First-principles data

r²SCAN+rVV10 run on cesium iron aluminum selenide (Cs2FeAlSe4) [C2] finished: calculated direct band gap = 1.50 eV
HSE06 run on rubidium aluminum chromium fluoride (RbAlCrF6) [Imma] finished: calculated direct band gap = 3.67 eV
HSE06 run on lithium iridium oxide (Li7IrO6) [R3] finished: calculated direct band gap = 1.65 eV
r2SCAN run on holmium thulium yttrium nitride (HoTm2YN4) [P2/m] (remark: 4f levels left out) finished: calculated direct band gap = 0.50 eV
HSE06 run on CaTmCuSe2S [Cmcm] (remark: 4f levels left out) finished: calculated direct band gap = 2.31 eV
HSE06 run on lanthanum silver fluoride (LaAgF4) [P4/mmm] finished: calculated direct band gap = 4.83 eV, calculated energy gap including spin-orbit interaction = 4.68 eV, calculated spin-orbit-corrected direct band-gap energy = 4.68 eV
r²SCAN+rVV10 run on C6H13NO4 [P2/c] finished: calculated direct band gap = 3.71 eV
HSE06 run on gallium sulfide (GaS) [C2/m] finished: calculated direct band gap = 2.77 eV, calculated energy gap including spin-orbit interaction = 2.73 eV [lab value: GaS (P63/mmc): smallest direct gap 2.83 eV (single crystal, 298 K, peak position, possibly excitonic, reflection peak), band gap 2.5 eV]